{"compound": "cubic cobalt aluminide", "space_group": "Pm-3m", "system": "in tension along [100], other stresses relaxed", "method": "r2SCAN meta-GGA", "remark": "run without spin, though a magnetic state lies lower at the highest stress; past the first instability in r2SCAN", "deformation energy ΔE at 42.5% strain in tension [meV atom⁻¹]": 567.5, "deformation energy ΔE at 45% strain in tension [meV atom⁻¹]": 624.9, "deformation energy ΔE at 47.5% strain in tension [meV atom⁻¹]": 684.8, "deformation energy ΔE at 50% strain in tension [meV atom⁻¹]": 746.7, "deformation energy ΔE at 52.5% strain in tension [meV atom⁻¹]": 810.4, "deformation energy ΔE at 55% strain in tension [meV atom⁻¹]": 875.5}
{"compound": "TiN", "space_group": "Fm-3m", "system": "in shear on (111) along [1-10], other stresses relaxed", "method": "r2SCAN meta-GGA", "stored elastic energy under 1.4% shear deformation [meV atom⁻¹]": 1.3, "stored elastic energy under 3.5% shear deformation [meV atom⁻¹]": 8.0, "stored elastic energy under 7% shear deformation [meV atom⁻¹]": 31.1, "stored elastic energy under 10.5% shear deformation [meV atom⁻¹]": 68.1, "stored elastic energy under 14% shear deformation [meV atom⁻¹]": 117.6, "stored elastic energy under 17.5% shear deformation [meV atom⁻¹]": 177.1}
{"compound": "ruthenium", "space_group": "P6₃/mmc", "system": "ordered alloy formed by replacing 1 out of every 16 Ru atoms with Se, neutral Ru15Se cell of symmetry Pm, in tension along [0001], other stresses relaxed", "method": "r2SCAN meta-GGA", "remark": "run without spin, though a magnetic state lies lower at the highest stress; the cell distorts with no load, and only one orientation of that was followed", "deformation energy ΔE at 1% strain in tension [meV atom⁻¹]": 1.7, "deformation energy ΔE at 2.5% strain in tension [meV atom⁻¹]": 10.7, "deformation energy ΔE at 5% strain in tension [meV atom⁻¹]": 41.5, "deformation energy ΔE at 7.5% strain in tension [meV atom⁻¹]": 88.2, "deformation energy ΔE at 8.8% strain in tension [meV atom⁻¹]": 115.8, "deformation energy ΔE at 10% strain in tension [meV atom⁻¹]": 144.9}
{"compound": "Cu", "space_group": "Fm-3m", "system": "ordered alloy with Ir on 1 of 16 Cu sites, neutral Cu15Ir cell of symmetry Im-3m, in tension along [110], other stresses relaxed", "method": "r2SCAN meta-GGA", "deformation energy ΔE at 8.8% strain in tension [meV atom⁻¹]": 25.2, "deformation energy ΔE at 10% strain in tension [meV atom⁻¹]": 29.6}